DFT results

* Ta3RhFe2Al3 (space group P-62m): DFT-PBEsol computed band gap 0.0 eV
* tetragonal Ni2B (space group I4/mcm), +6.75% shear strain between [001] and [100]: SCAN+rVV10 computed band gap 0.0 eV; vs expt.: unstrained Ni2B (I4/mcm): band gap 0 eV (metallic, no gap)
* orthorhombic ordered PbMg0.5Hg0.5S2 (space group Pmm2): DFT (LDA) computed band gap 0.0 eV
* trigonal ZrMo2S8 (space group P-3m1): r²SCAN+D3(BJ) computed band gap 0.7 eV